| compound | space group | system | theory | remark | cell spin magnetic moment [μB] | highest spin magnetic moment among all atomic sites [μB] |
|---|---|---|---|---|---|---|
| ordered W<sub>0.5</sub>Mo<sub>0.5</sub>Se<sub>2</sub> | P-6m2 | nitrogen dopant on a selenium site (next to 3 W), 1 out of 16 | PBE+D3(BJ) | doubtful | 0.069 | 0.011 |
| ordered In<sub>0.5</sub>Ga<sub>0.5</sub>Se | P-6m2 | lead dopant on an indium site, 1 out of 8 | optB88-vdW | doubtful: the moment doesn't fit the electron count, so bands are partly filled on this k-mesh | 0.778 | 0.112 |
| BrOSb | P4/nmm | neutral antimony monovacancy, 24-site supercell | PBE+D3(BJ) | doubtful | 0.289 | 0.030 |
| Mg2SSe | R3m | In substituting for Mg (next to 3 S and 1 Se), 1 in 14 | DFT (PBEsol) | - | 0.923 | 0.238 |
| GaInO<sub>3</sub> (gallium indium oxide) | R32 | zinc dopant on an indium site, 1 out of 8 | DFT (r2SCAN) | - | 1 | 0.102 |
| Na3BN2 | P21/c | neutral B interstitial, 24-atom cell | revPBE | - | 1 | 0.102 |
| InAl2GaO6 | R3 | neutral In vacancy, 40-atom cell | DFT (r2SCAN) | - | 3 | 0.611 |
| SnSe<sub>2</sub> (tin selenide) | - | bismuth dopant on a tin site in a sheet, Bi doping level: 25% | DFT (PBE) | doubtful | 0.089 | 0.008 |
| ordered Ba<sub>0.5</sub>Sr<sub>0.5</sub>TiO<sub>3</sub> | Pm | arsenic dopant on an oxygen site (site 4 of 4), 1 out of 18 | DFT (PBEsol) | doubtful | 0.500 | 0.161 |
| Mn3O4 | I41/amd | Cd substituting for Mn (site 1 of 2), 1 in 12 | DFT (PBEsol) | - | 17 | 4.055 |
| Al<sub>2</sub>AsInP<sub>2</sub> | P3m1 | neutral arsenic monovacancy, 24-site supercell | DFT (PBEsol) | doubtful: the moment doesn't fit the electron count, so bands are partly filled on this k-mesh | 0.776 | 0.084 |
| YAlO<sub>3</sub> (yttrium aluminum oxide) | R32 | hafnium dopant on an yttrium site, 1 out of 8 | WC | - | 1 | 0.413 |